Computed values

compound & system & functional & remark & core-level O 1s binding energy (from the vacuum level of the adsorbate-free surface, calibrated to one measured line) [eV] & core-level O 1s binding-energy shift (relative to the substrate's own line) [eV] \\
\hline
F-terminated amorphous SiO2 (4.1 F nm⁻²) & surface O atom (bonded to Si, and to Al of the adsorbate; 2.1 Å below the adsorbate-free surface's top heavy atom) beside reacted AlMe2Cl (split into CH3AlCl (on O) and CH3 (on Si)), at a coverage of 0.69/nm² & HSE06 ΔSCF on r²SCAN+rVV10 geometries & its lab check passed, but had no case like this; one small patch, and a learned potential made the glass; the surface is metastable, as it has a lower form; other products may be lower & 537.35 & -1.45 \\